Task: estimate the G0W0@ωB97X-D3(BJ)//ωB97X-D3(BJ) result for gaseous Ti(NEtMe)2 (name: bis(ethylmethylamido)titanium) (remark: not checked against measurements).
Answer: binding energy of occupied level 1 (counted from the highest, with levels of like energy grouped) 5.9 eV, binding energy of occupied level 2 (counted from the highest, with levels of like energy grouped) 6.6 eV, binding energy of occupied level 3 (counted from the highest, with levels of like energy grouped) 7.8 eV, binding energy of occupied level 4 (counted from the highest, with levels of like energy grouped) 8.1 eV, binding energy of occupied level 5 (counted from the highest, with levels of like energy grouped) 10.5 eV and binding energy of occupied level 6 (counted from the highest, with levels of like energy grouped) 12.3 eV

Task: estimate the G0W0@ωB97X-D3(BJ)//ωB97X-D3(BJ) result for gaseous NiCl2(NCMe) (name: (acetonitrile)dichloronickel) (remark: not checked against measurements).
Answer: binding energy of occupied level 1 (counted from the highest, with levels of like energy grouped) 10.0 eV, binding energy of occupied level 2 (counted from the highest, with levels of like energy grouped) 10.3 eV, binding energy of occupied level 3 (counted from the highest, with levels of like energy grouped) 10.4 eV, binding energy of occupied level 4 (counted from the highest, with levels of like energy grouped) 10.5 eV, binding energy of occupied level 5 (counted from the highest, with levels of like energy grouped) 10.6 eV and binding energy of occupied level 6 (counted from the highest, with levels of like energy grouped) 10.9 eV